{"formula": "clean (0001) surface of ruthenium", "case": "reaction Ru(chd)(CO)3 → C9H7O3Ru* + H* (by C-H scission; Ru(chd)(CO)3 = tricarbonyl(1,3-cyclohexadiene)ruthenium) at a full inhibitor layer of 3-hexyne (bound by hexyne → C6H9* + ½ H2; 3.2 per nm²), 1.57 nm² surface unit cell", "xc": "r2SCAN+rVV10", "remark": "an unconfirmed saddle; the inhibitors move aside, over an unknown barrier", "QTAIM charge of the reacting C atom at the transition state [e]": -0.09, "QTAIM charge of the reacting H atom at the transition state [e]": -0.14}
{"formula": "V_N near the Si3N4/Al0.25Ga0.75N interface on the polar faces of Al0.25Ga0.75N", "case": "Al0.25Ga0.75N(000-1)/a-Si3N4, N face, interface 2, 5.3 Å into a-Si3N4, site coordinated by 3 Si", "xc": "HSE06 hybrid DFT", "remark": "one site in one model; includes a wider rearrangement of the stack; not converged with the cell's size; this method missed its lab check", "Fermi level position above the Al0.25Ga0.75N VBM where the stable charge state changes between +3 and +1 [eV]": 2.01, "EC − Et (+3/+1, Al0.25Ga0.75N) [eV]": 1.71, "trap energy ET − EV for the +3/+1 transition, with respect to the a-Si3N4 valence band [eV]": 1.31, "(+3/+1) charge transition level below the CBM of amorphous Si3N4 [eV]": 3.13}
{"formula": "gaseous ZrClBr", "case": "name: bromochlorozirconium", "xc": "PBE0-D3(BJ)//ωB97X-D3(BJ)", "remark": "the singlet is spin-contaminated, so the true gap is probably about twice this", "S–T gap E_singlet − E_triplet (without ZPVE) [eV]": 0.17}
{"formula": "monoclinic zirconium dioxide", "sg": "P21/c", "case": "H–vacancy complex (H_i–V_Zr), charge -3, C1 symmetry, local vibrational mode: the highest of 2, mainly a stretch of O-H", "xc": "RPBE at r2SCAN's lattice", "remark": "the structure may be metastable in r2SCAN; rough, as the stretch pulls hard on its neighbours", "harmonic wavenumber [cm^-1]": 3182}
{"formula": "a-InGaZnO (In:Ga:Zn = 2:1:3) with one O atom replaced by N", "case": "where the host O had bonds of 1.89 Å to Ga and 2.09 and 2.19 Å to In, Fermi level at the bottom of the conduction band, with respect to 1/2 N2 and 1/2 O2", "xc": "r2SCAN meta-GGA", "remark": "a learned potential made the glass; not checked against measurements, and a related check on crystals missed; one site in one model; may include the glass's own relaxation", "E^f (q = +1) [eV]": 4.68, "E^f (q = -1) [eV]": 4.34}
{"formula": "amorphous SiO2 with 4.1 OH/nm²", "case": "reaction OH* + BuNH2 → C4H10N* + H2O (BuNH2 = butylamine), 1.45 nm² slab cell, gas phase at 10 Pa", "xc": "transition-state theory on r2SCAN+rVV10", "remark": "this method missed its lab check on sticking probabilities; a lower path may exist; one patch of a glass that a learned potential made; the slab has a lower form", "Arrhenius Ea of the reaction from the adsorbed state at 250 °C [eV]": 1.63, "lg(A/s⁻¹) for the forward reaction of the adsorbed reactant, T = 250 °C": 12.5, "log10 of the first-order rate constant for reaction of the adsorbed species, in s⁻¹, at 250 °C": -3.2, "log10 of the reverse rate constant in s⁻¹ at 250 °C": 9.6, "log10 of the reaction probability per surface collision at 250 °C": -9.4}
{"formula": "amorphous HfO2 with 6.7 OH/nm²", "case": "reaction [C6H6N]* + Hf(MeCp)2Me(OMe) → Me* + [C6H6N]Hf(MeCp)2(OMe) (Hf(MeCp)2Me(OMe) = methoxo(methyl)bis(methylcyclopentadienyl)hafnium) at a full inhibitor layer of aniline (bound by aniline + OH* → C6H6N* + H2O; 4.2 per nm²), less one molecule per cell,, 1.19 nm² slab cell, gas phase at 10 Pa", "xc": "transition-state theory on HSE06-D3(BJ)//r2SCAN+rVV10", "remark": "not checked against measurements; one patch of a glass that a learned potential made; with estimated vibrations", "log10 of the first-order rate constant for reaction of the adsorbed species, in s⁻¹, at 250 °C": -12.7}
{"formula": "an isolated pair of neutral Ca and Cd atoms", "case": "lowest electronic state found, spin-unrestricted", "xc": "scalar-relativistic CCSD(T)", "remark": "unlike r2SCAN's", "difference between the numbers of majority- and minority-spin electrons at 2.2 Å": 0.00, "difference between the numbers of majority- and minority-spin electrons at 2.4 Å": 0.00}